According to DFT (r2SCAN), ordered Hg₀.₆Zn₀.₄Te (Imm2) (remark: doubtful: the gap is so narrow that the bands may be inverted) has a hole mass (harmonic mean over directions) of 0.064 m_e.
According to r²SCAN+D3(BJ), antiferroelectric KCN ([001]–[100] shear strain: +4.5%) has a static dielectric constant of 4.2. When unstrained KCN (cubic, Fm-3m) is measured, the static permittivity is 6.2 (at 2 MHz).
At the HSEsol level, TiSeTe (F-43m) (in the unit cell of HfSeTe) shows a calculated band gap of 0.00 eV.
According to PET-OMAD-S (machine-learned potential), InCu₂Pd (P4/mmm) has a volume of 14.3 Å³ per atom.
At the MS1 level, In₅CoY (P4/mmm) shows a density of states within about 0.2 eV of the Fermi level of 0.346 states/eV per atom.
At the DFT (r2SCAN) level, Pd3NiZn2 (P4/mmm) shows a density of states within about 0.4 eV of the Fermi level of 0.488 states/eV per atom, a spin polarisation near the Fermi level of -46.68 %, a highest zone-centre vibration of the computed cell of 234.6 cm⁻¹ and a largest spin moment on one atom of 0.875 μB.
According to PET-MAD-S 1.6 (machine-learned potential), Al₂LaC₂ (P-3m1) has a volume of 14.3 Å³ per atom.
According to hybrid DFT (HSE06), WS₃ (P2₁/c) has a calculated band gap of 1.46 eV.
According to DFT (r2SCAN), AgPd₃Hf₂ (P4mm) has a density of states within about 0.2 eV of the Fermi level of 0.331 states/eV per atom, a Drude plasma energy (mean over directions) of 4.262 eV, a Drude plasma energy (in the basal plane) of 4.550 eV, a Drude plasma energy (along c) of 3.619 eV, a resistivity times mean free path, ρλ (mean over directions) of 17.79 10⁻¹⁶ Ω m² and a resistivity times mean free path, ρλ (in the basal plane) of 15.26 10⁻¹⁶ Ω m².
At the hybrid DFT (HSE06) level, AlNi₂Mg (P4/mmm) (uniaxial [110] strain of +0.75%) shows a density of states within about 0.2 eV of the Fermi level of 0.254 states/eV per atom, a mean Fermi velocity of 10.29 10⁵ m/s, an energy relative to the unstrained cell of 0.433 meV/atom and a uniaxial stress, positive in tension of 1.563 GPa.
According to PET-MAD-S 1.6 (machine-learned potential), Al5As4Sb (I-4) (+0.8% uniaxial strain along [001]) has a volume of 24.2 Å³ per atom.
At the DFT (r2SCAN) level, Ga₃BN₂P₂ (P-4m2) (remark: without LO-TO splitting) shows a highest zone-center phonon frequency of 719 cm⁻¹.
According to DFT-PBEsol, SnSrLi₂Te₃Se (Cm) has a formation energy of -0.91 eV per atom.
At the DFT-PBEsol level, CuAg₂W (P4/mmm) shows a bulk modulus of 178 GPa.
According to DFT (r2SCAN), AlCu₂Nb (P4mm) has a resistivity at 300 K of 11.0 μΩ cm.
According to DFT-PBEsol, BiIn₂As (I-42d) has a shear modulus (Hill average) of 19.42 GPa, a Young's modulus (Hill average) of 50.83 GPa, an elastic constant C11 of 61.73 GPa, an elastic constant C12 of 35.51 GPa, an elastic constant C13 of 36.01 GPa and an elastic constant C33 of 60.57 GPa.
At the GW (G0W0 from HSE06) level, InBa₂O₃Br (P4/nmm) (+2% (001) biaxial strain, out-of-plane dimension fixed) shows a calculated smallest direct gap of 4.105 eV.
According to SevenNet-0 (machine-learned potential), In₂PdAu (Pm) (remark: doubtful) has a formation energy of -0.35 eV per atom.
At the DFT-PBEsol level, chalcostibite CuSbS₂ (Pnma) (uniaxial [100] strain of +3.6%) shows a calculated band gap of 0.47 eV. Measurements on unstrained CuSbS2 (Pnma) find a band gap of 1.5 eV (approximate).
At the PET-MAD-S 1.6 (machine-learned potential) level, SrIn2PbCl6 (R3) (remark: without LO-TO splitting) shows a highest zone-center phonon frequency of 241 cm⁻¹.
According to hybrid DFT (HSE06), BeAl2SiP4 (I-42m) has a calculated smallest direct gap of 2.032 eV.
At the hybrid DFT (HSE06) level, RuNbZrC (P6₃mc) shows a lowest optical phonon at the zone centre (negative if imaginary) of 45.73 cm⁻¹.
According to DFT-PBEsol, VLi₃Te₄ (P-43m) (remark: doubtful) has a mean electronic relative permittivity of 4.821 and a long-wavelength refractive index (mean over directions) of 2.196.
At the hybrid DFT (HSE06) level, RuNi3Al4 (Im-3m) (remark: without LO-TO splitting) shows a highest zone-center phonon frequency of 398 cm⁻¹.